First-principles data

Task: estimate the r2SCAN result for Zn-site-doped ZnTe (F-43m) with 2.8×10²⁰ Ga atoms per cm³ (1.56% of that sublattice) (periodic array of neutral dopants, at the undoped r2SCAN+rVV10 lattice, no spin-orbit coupling) (remark: not checked against measurements; its carriers are neither clearly free nor bound).
Answer: calculated mean energy of the majority-spin Ga s level in the gap above the valence band edge 1.57 eV, calculated lowest energy of the majority-spin Ga s-like state in the forbidden gap, measured from the valence-band maximum 1.32 eV, calculated top of the majority-spin Ga s level in the gap above the valence band edge 1.63 eV, filling of the majority-spin gallium s level in the gap 97 % and share on Ga of the majority-spin Ga s level in the gap 30 %